Computed values

compound  symmetry  method  result
BaSrZnAsSb  Pm  r2SCAN  m_e* 0.63 m_0
Ga₂BNSb₂  Imm2  r2SCAN  calculated bandgap 0.0 eV
Sr₂TeBr₂  P3̄m1  HSE06+D3(BJ)  atomic volume 34 Å3/atom
ScInSb2Se6  R3m  HSE06  calculated E_g^dir 0.894 eV